First-principles data

Within r2SCAN, a (100)-oriented monoclinic Ir₅Si₄ surface (P2/m) is found to have a work function Φ of 5.0 eV.
The (312) surface of Ho2Pt (I4/mcm) was studied in r2SCAN, where its work function Φ equals 2.9 eV.
Within r²SCAN+rVV10, the (211) surface of Ac3TlO (Pm-3m) is found to have a work function Φ of 2.8 eV.
Within r2SCAN, a (100)-oriented monoclinic C₂GdO₄Ti₄ surface (P2/c) is found to have a work function Φ of 3.0 eV.
a (010)-oriented orthorhombic LiN₅Ta₃Ti surface (Cmcm) was studied in r2SCAN, where its work function Φ equals 3.7 eV.
a (101)-oriented tetragonal FeGa₂ surface (P4/mmm) was studied in r2SCAN, where its work function Φ equals 4.5 eV.
a (001)-oriented orthorhombic AgBi surface (Pmma) was studied in optB86b-vdW, where its work function Φ equals 4.2 eV.
a (100)-oriented orthorhombic HfSi₂Ta₃ surface (Fmm2) was studied in r2SCAN, where its work function Φ equals 4.5 eV.
Within r2SCAN, the (001) surface of Mg3Pt3Au2B (C2/m) is found to have a work function Φ of 4.5 eV.
The (100) surface of HfOs (Pm-3m) was studied in r2SCAN, where its work function Φ equals 3.3 eV.
The (0001) surface of Na2ZrSe2 (P-3m1) was studied in r²SCAN+rVV10, where its work function Φ equals 3.3 eV.
The (001) surface of Y4GaZrS4 (I4/m) was studied in PBEsol, where its work function Φ equals 3.0 eV.